Computed values

At the r²SCAN level, LiFe2 in Fd-3m shows a crystal density of 4.77 g/cc, an energy relative to competing phases of 358 meV per atom, an E_coh of 3.28 eV per atom and a density of states at the Fermi energy of 0.75 per eV per atom.